Crystal; Symmetry; System; Theory; Calculated E_gap [eV]
tetragonal Au4PtRh4; I4/mmm; -; HSE06 hybrid DFT; 0.00
VTe2; P-6m2; on the lattice of MoTe2; HSE06 hybrid DFT; 0.67
triclinic Cd2HgSeTe2; P1; -; evGW0@r2SCAN; 0.74
HgZnSSe; P3m1; -; LAK; 0.54
trigonal CdSe3Zn2; P3m1; under 4.5 GPa pressure; QSGW; 2.65
chalcopyrite CuBSe2; I-42d; -3% uniaxial strain along [001]; HSE06 hybrid DFT; 2.21
rhombohedral ordered ZnS0.8Te0.2; R3m; under 4.5 GPa pressure; evGW0@PBEsol; 1.39
orthorhombic ordered Mg0.6Hg0.4O; Immm; -; HSE06 hybrid DFT; 0.76
Hg3SSeTe; Cm; on the lattice of Cd3SSeTe; DFT-LDA; 0.00
orthorhombic ordered Si0.5Ge0.5Cl2; Pmn21; biaxial ε_∥ = +2%, (100) plane; HSE06+D3; 2.93
hexagonal Mo2NiRu3; P-6m2; -; HSE06 hybrid DFT; 0.00
tetragonal In2PtRh; P4/mmm; -; optB86b-vdW; 0.00